Calculated properties

Within DFT-PBE, monoclinic MgCu2TiO4 (C2/m) ((100) plane strained biaxially by +1%) is found to have an energy relative to the unstrained cell of 1.287 meV/atom and a mean in-plane stress, positive in tension of 2.029 GPa.